amorphous InGaZnO4, O atom (bonded to 1 Ga and 2 Zn; 2.77 Å from the defect) at an O vacancy holding one H (charge -1; as H on metal; the missing O was bonded to 1 In, 1 Ga and 2 Zn; nearest metals Zn at 1.9 Å, Zn at 2.1 Å, In at 2.7 Å, Ga at 2.7 Å and Zn at 3.1 Å) by HSE06 on r²SCAN geometries (remark: such values missed their lab check; a learned potential made the glass; metals trap two of the electrons, and in HSE06 such forms are almost never as stable as charge +1) => ¹⁷O QCC (C_Q) 4.70 MHz